Calculated properties

compound & method & remark & Born effective charge averaged over Al atoms [e] & Born effective charge averaged over Hf atoms [e] & Born effective charge averaged over N atoms [e] & Born effective charge averaged over O atoms [e] & Born effective charge averaged over Si atoms [e] \\
\hline
a-Al$_{0.82}$Si$_{0.12}$Hf$_{0.06}$O$_{0.636}$N$_{0.636}$ & r²SCAN+rVV10 & a learned potential made the glass & 2.71 & 4.31 & -2.41 & -2.07 & 3.04 \\